First-principles data

1. P at the (10-11)[1-210] symmetric tilt grain boundary in hcp Ru, one solute atom per 0.66 nm²: RPBE (remark: only its sign in r2SCAN was checked against measurements) Rice-Wang change in the work of separation per solute atom (negative if embrittling) (solute at its most stable site on either fracture surface) -2.08 eV
2. Rh (fcc) sigma-3 (112)[1-10] symmetric tilt grain boundary containing Ru, 0.71 nm² per solute atom: DFT (PBEsol) (remark: only its sign in r2SCAN was checked against measurements) Rice-Wang change in the work of separation per solute atom (negative if embrittling) (solute at its most stable site on either fracture surface) -0.03 eV